formula; case; method; remark; result
SiCl4* → SiCl3* + Cl* on the Si-terminated NbSi2(10-12) surface with 3.9 CH3O/nm² preadsorbed; lateral cell area: 1.53 nm²; harmonic transition-state theory on optB88-vdW//rev-vdW-DF2; "the same calculation in rev-vdW-DF2 missed its lab check on clean surfaces' barriers; may be too fast, as any rise to the separated fragments isn't counted"; "base-10 logarithm of the forward reaction rate constant in s⁻¹ at 200 °C 7.9; base-10 logarithm of the forward reaction rate constant in s⁻¹ at 300 °C 8.7; base-10 logarithm of the forward reaction rate constant in s⁻¹ at 400 °C 9.2; log₁₀ of the reaction probability per gas-surface collision at 300 °C, without blocking by the layer -2.6"
the aqueous oxidation of the Ga-P bond of Ga(OH)2(H2O)-PH2 (a cluster model of GaP) by H2O2; 1 further explicit water, etchant at 1 mol/L, multistep oxidation; r²SCAN-D4/SMD//B3LYP-D4; "this method missed its lab check; includes the metal's uptake of water; the metal may hold too few waters"; Gibbs energy ΔG of the post-reactive complex relative to the reactants at infinite separation (25 °C) -351.8 kJ mol⁻¹
F-covered monoclinic HfO2(-111), 18.3 F atoms/nm²; "reaction Hf* + 4 F* + 2 SiH4(g) → Hf vacancy + HfH2F2(g) + 2 SiH3F(g) at a top Hf atom (originally bonded to 6 F; already out on the surface, 6.3 Å from its lattice site), surface: rebuilt, cell area: 1.31 nm²"; ωB97M-V//r²SCAN+rVV10; "r2SCAN+rVV10 missed its lab check on which materials etch; the surface has many rebuilt forms, and lower ones may exist; the surface is metastable, as it has a lower form"; energy change of the overall reaction per etched atom 4.58 eV
amorphous In-Ga mixed oxide with a molar In-to-Ga ratio of 1:2; "Ga atom (bonded to 4 O; to 5 O without the defect; 2.40 Å from the defect) at an O vacancy (charge +2; the missing O was bonded to 2 In and 2 Ga; nearest metals Ga at 2.3 Å, In at 2.4 Å, Ga at 2.4 Å, In at 2.4 Å and Ga at 3.3 Å)"; r2SCAN; "not checked against measurements; a learned potential made the glass; without the cell's charged background, about 0.2 eV higher per unit of positive charge; with the core hole its sign may differ"; "Ga 1s BE shift (initial state only) vs. mean Ga BE of the defect-free film -0.17 eV; Ga 1s binding energy shift without final-state effects, relative to the same atom in the absence of the defect 0.05 eV"